Computed values

We ran PBEsol on Al2As2GaSb (I-4m2) (pressure: 3 GPa) and found that its lowest optical phonon at the zone centre (negative if imaginary) is 58.38 cm⁻¹, its mean lattice thermal conductivity at 300 K is 24.69 W/(m K), its lattice thermal conductivity across the c axis at 300 K is 27.28 W/(m K) and its mean lattice thermal conductivity at 300 K with a single isotope of each element is 25.00 W/(m K).
When Al5GaN6 (P3m1) is calculated with r2SCAN, the lowest optical phonon at the zone centre (negative if imaginary) is 98.85 cm⁻¹, the mean lattice thermal conductivity at 300 K is 140.3 W/(m K), the lattice thermal conductivity across the c axis at 300 K is 178.8 W/(m K) and the mean lattice thermal conductivity at 300 K with a single isotope of each element is 145.0 W/(m K).
When N (elemental nitrogen) (P63/mmc) (pressure: 1 GPa) is calculated with rev-vdW-DF2, the lowest optical phonon at the zone centre (negative if imaginary) is 60.87 cm⁻¹.
When Ba2CdH6 (Fm-3m) is calculated with PBEsol+D3(BJ), the lowest optical phonon at the zone centre (negative if imaginary) is 107.6 cm⁻¹, the mean electronic relative permittivity is 6.375, the long-wavelength refractive index (mean over directions) is 2.525 and the birefringence (extraordinary less ordinary index) is 0.000.
We ran B3LYP on ordered Al0.5Ga1.5Te3 (P1) and found that its lowest optical phonon at the zone centre (negative if imaginary) is 39.89 cm⁻¹.
When K2SrSnTe4 (I-42m) is calculated with r2SCAN, the lowest optical phonon at the zone centre (negative if imaginary) is 50.04 cm⁻¹.
We ran r2SCAN on CoRuTa (P63/mmc) and found that its lowest optical phonon at the zone centre (negative if imaginary) is 93.11 cm⁻¹.
We ran PET-OMat-S (machine-learned potential) on Mn2O6SnZn (R3) and found that its lowest optical phonon at the zone centre (negative if imaginary) is 113.1 cm⁻¹.
We ran r2SCAN on Ag2GeTe4Zn (I-4) (+1.2% shear deformation between [100] and [001]) and found that its lowest optical phonon at the zone centre (negative if imaginary) is 27.60 cm⁻¹.
When BiFe2O8Sb (Immm) (+2.4% uniaxial deformation along [100]) is calculated with r2SCAN, the lowest optical phonon at the zone centre (negative if imaginary) is 73.29 cm⁻¹.
We ran SOGGA11 on ordered MgSe0.5Te0.5 (R-3m) (+1% strain along the [1-100] axis, no transverse cell relaxation) and found that its lowest optical phonon at the zone centre (negative if imaginary) is 84.98 cm⁻¹.
We ran r2SCAN on Ga7P4As3 (R3m) and found that its lowest optical phonon at the zone centre (negative if imaginary) is 41.20 cm⁻¹, its mean electronic relative permittivity is 10.19 and its long-wavelength refractive index (mean over directions) is 3.193.
We ran r2SCAN on Co5W (P-62m) (cell parameters taken from CuCo5) and found that its lowest optical phonon at the zone centre (negative if imaginary) is 154.7 cm⁻¹.
When CdPSb (C2) (+1.5% strain along the [100] axis, no transverse cell relaxation) is calculated with PBEsol, the lowest optical phonon at the zone centre (negative if imaginary) is 46.13 cm⁻¹.
We ran PBEsol on Al9Cu2Sr (P6/mmm) and found that its lowest optical phonon at the zone centre (negative if imaginary) is -63.17 cm⁻¹.
When gamma-CuTi ((110) biaxial strain, ε = -3%) is calculated with PBEsol, the lowest optical phonon at the zone centre (negative if imaginary) is 170.1 cm⁻¹.